HSE06 run on In5NP2As2 (Cm) finished: calculated HOMO-LUMO gap = 0.124 eV
r2SCAN0 run on Sc2MnNiO6 (P21/c), neutral Ni vacancy, 40-atom cell (remark: not the ground state) finished: calculated HOMO-LUMO gap = 1.688 eV, net spin magnetization integrated over the cell = 16 μB, largest local magnetic moment (spin contribution) = 2.911 μB
HSE06 run on Ca3UO6 (R-3), neutral U vacancy (site 1 of 2), 40-atom cell finished: calculated HOMO-LUMO gap = 2.724 eV, net spin magnetization integrated over the cell = 6 μB, largest local magnetic moment (spin contribution) = 0.938 μB
PBEsol run on YInO3 (No. 185), Cu_In, substituted fraction x = 1/6 finished: calculated HOMO-LUMO gap = 0.660 eV
r2SCAN run on Al2Ti2GeO9 (No. 12), P_O (site 3 of 7), substituted fraction x = 1/18 finished: calculated HOMO-LUMO gap = 0.000 eV
HISS run on LiNbO2 (No. 194), Sn_Nb, substituted fraction x = 1/8 (remark: doubtful: the step to a band edge, which was taken from another method's bands, may not hold here) finished: calculated HOMO-LUMO gap = 0.125 eV
PBEsol+D3(BJ) run on Sr3Ca3As4P2 (No. 189) finished: calculated HOMO-LUMO gap = 0.047 eV
HSE06+D3(BJ) run on Bi3SbSe3Te3 (No. 8), Sn_Bi (site 1 of 3), substituted fraction x = 1/12 finished: calculated HOMO-LUMO gap = 0.000 eV
r2SCAN+D3(BJ)-ATM run on In2Al2N3P (No. 6), neutral In_P (next to 2 Al and 2 In), supercell of 32 atoms finished: calculated HOMO-LUMO gap = 0.000 eV
r2SCAN+D3(BJ)-ATM run on In5GaP5Sb (No. 25), neutral V_In (site 2 of 5), supercell of 24 atoms finished: calculated HOMO-LUMO gap = 0.000 eV
PBEsol run on Hf2Ti2S5Se3 (No. 156), Nb_Hf (site 1 of 2), substituted fraction x = 1/8 finished: calculated HOMO-LUMO gap = 0.000 eV
WC run on Pb2SnSeTe2 (No. 156), neutral Te_i, supercell of 24 atoms finished: calculated HOMO-LUMO gap = 0.020 eV